We ran r2SCAN on VWPd (P4/nmm) (remark: doubtful: the cell and its end members may not have kept one structure) and found that its mixing enthalpy with respect to P4/nmm V2Pd and P4/nmm W2Pd is 52.31 meV per atom.